Simulation summary

[PBEsol] Sr4Te3S (Pm-3m): mean electron effective mass = 0.34 m_e
[r2SCAN+D3(BJ)] La2AlSbTe6 (Cm, no. 8): mean electron effective mass = 0.28 m_e
[r²SCAN] CsRbAu2F8 (Imm2) (remark: doubtful): mean electron effective mass = 2.64 m_e
[TASK] CaSrGe (F-43m, no. 216): mean electron effective mass = 0.51 m_e
[r²SCAN] CoIr3Sb4Se4 (R3, no. 146): mean electron effective mass = 0.42 m_e
[r²SCAN] Rb3VO4 (P-43m): mean electron effective mass = 0.83 m_e
[r²SCAN] Ga2Al2As3Sb (C2, no. 5): mean electron effective mass = 0.12 m_e
[LAK] Ge3Si (P-4m2, no. 115): mean electron effective mass = 0.13 m_e